DFT results

HSE06 run on Rb₂TiSi₃O₉ (P6₃/m) finished: computed band gap = 5.1 eV
HSE06 run on AgCuZnSnTe₄ (I4̄) finished: computed band gap = 0.6 eV
HSE06 run on RbNa₂YI₆ (rubidium sodium yttrium iodide) (C2) finished: computed band gap = 4.2 eV
HSE06 run on Sn2IF3 (C2221) finished: computed band gap = 3.4 eV